Computed values

silicon, germanium at a substitutional site neighboring an interstitial carbon atom, charge +1, spin 1/2, about Cs symmetry, nucleus: Si with 1 C at 1.85 Å and 3 Si at 2.34 to 2.45 Å, 1.85 Å from the atom with the most spin by r²SCAN on HSE06 geometries (remark: sensitive to the k-mesh) -> N↑ − N↓ in the atom's Voronoi cell 0.008 electrons